BaIr5B3 (C2/c) / DFT (r2SCAN) / heat of formation: -0.34 eV per atom
Rh3SbTe5 (Pmn2_1) / r2SCAN+rVV10 / net magnetization: 0.00 μB/atom
Pb2SbBr (R-3m) / hybrid DFT (HSE06) (remark: without spin-orbit coupling) / computed bandgap energy: 0.09 eV
Ca2SnPF3 (Pmmn) / DFT (r2SCAN) / mass density: 3.89 g/cm3 / E_hull (compound itself excluded from the hull): 69 meV/atom / cohesive energy of the solid: 4.79 eV per atom / density of states at the Fermi level: 0.12 per eV per atom
ScTi4Co3Pd12 (P4mm), (100) surface / DFT (r2SCAN) / surface energy: 2.06 J/m2
Mn2Ag (I4/mmm) / DFT (r2SCAN) / B0: 94 GPa
CsCoO2 (P2_12_12_1) / hybrid DFT (HSE06) / computed smallest direct gap: 3.35 eV / mass density: 5.14 g/cm3 / E_hull (compound itself excluded from the hull): 31 meV/atom
zinc-blende manganese mononitride (F-43m), (1 1 0)-oriented surface, ISPIN = 1 / DFT (PBEsol) / E_vac − EF: 5.05 eV
LaSn2 (Cmmm), no spin / DFT (r2SCAN) / mass density: 7.01 g/cm3 / cohesive energy of the solid: 4.20 eV per atom / density of states at the Fermi level: 0.444 per eV per atom
InRuO4 (P2_12_12) / DFT (r2SCAN) / maximum on-site magnetic moment: 1.39 μ_B / volume magnetization μ0M: 0.00 T / energy advantage of parallel spin alignment over the best alternative arrangement: -168 meV per magnetic atom
CuAgC (P3) / DFT (r2SCAN) / heat of formation: 0.06 eV per atom
Ca2CuSnGeAs (R3m) / DFT (r2SCAN) / heat of formation: -0.75 eV per atom
B2 TiZn (Pm-3m) / DFT (PBEsol) / B0: 128 GPa
Y3O4 (Pnma) / DFT (r2SCAN) / heat of formation: -3.58 eV per atom
CaFe2N3 (Cmc2_1) / DFT (r2SCAN) / heat of formation: -0.45 eV per atom
Ca2SnS4 (Cmcm) / r2SCAN+rVV10 / heat of formation: -1.50 eV per atom
CsEu2F7 (Cmmm) / r2SCAN+rVV10 / heat of formation: -3.81 eV per atom
MnTaTe2 (P3m1) / r2SCAN+rVV10 (remark: the magnetic order is undecided) / net magnetization: 0.49 μB/atom
K4BN2Cl (P321) / DFT (r2SCAN) / cell volume per atom: 24.8 Å^3/atom
alpha-Cu3V2O8 (P-1) / r2SCAN+U / mass density: 4.50 g/cm3 / E_hull (compound itself excluded from the hull): 6 meV/atom [experimental value: density = 4.5 g/cm³ (mcbirneyite, calculated from X-ray cell)]
ZnMn3O4 (P-43m) / r2SCAN+U / net magnetization: 0.00 μB/atom
δ-AuSn (P63/mmc) / DFT (r2SCAN) / heat of formation: -0.13 eV per atom [experimental value: formation enthalpy = -30.5 kJ/mol (hexagonal, 298 K)]
Mo5N6 (P6322) / DFT (r2SCAN) / heat of formation: -0.61 eV per atom
GeSb2Po2Te2 (R-3m) / r2SCAN+rVV10 / shear modulus: 25 GPa / tensile modulus: 62 GPa